First-principles data

[the learned potential PET-MAD, at its own relaxed structure and not DFT's] LiIrZn2 (R-3m): volume by a learned potential = 14.17 Å³ per atom, formation energy by a learned potential = -0.179 eV per atom, energy above rivals by a learned potential = 181 meV per atom